Calculated properties

| compound | symmetry | system | theory | remark | step-step interaction coefficient A (energy per unit length A/w², terrace width w) [meV Å] |
|---|---|---|---|---|---|
| Mo (molybdenum) | Im-3m, No. 229 | [0-11]-oriented step edge, as found on vicinal surfaces inclined toward (100), on the (211) face, unreconstructed, one layer high | LDA on rescaled PBEsol geometries | not checked against measurements; not resolved from the numerical error | -292 |
| Cu (copper) | Fm-3m, No. 225 | [1-10]-oriented step edge on the (110) face, unreconstructed, one layer high | RPBE on rescaled PBEsol geometries | not checked against measurements; not converged with the slab's thickness or the k-mesh; not resolved from the numerical error | 84 |
| Ir (iridium) | Fm-3m, No. 225 | open [11-2] step on the (111) surface, unreconstructed, one layer high | RPBE on rescaled PBEsol geometries | not checked against measurements; not resolved from the numerical error | 499 |
| Rh | Fm-3m | step along [010] on the (100) surface, unreconstructed, one layer high | PBEsol | not checked against measurements; not resolved from the numerical error | 116 |
| Al | Fm-3m | A step (close-packed, with a square microfacet) on the (111) surface, unreconstructed, one layer high | PBEsol | not checked against measurements; not converged with the slab's thickness or the k-mesh; not resolved from the numerical error | 209 |
| RuAl | Pm-3m | step along [1-10] on the (110) surface, unreconstructed, one layer high | PBEsol | not checked against measurements; not converged with the slab's thickness or the k-mesh; not resolved from the numerical error | 328 |
| W (tungsten) | Im-3m, No. 229 | [001]-oriented step edge on the (110) face, unreconstructed, one layer high | r2SCAN+rVV10 on rescaled PBEsol geometries | not checked against measurements; not resolved from the numerical error | -381 |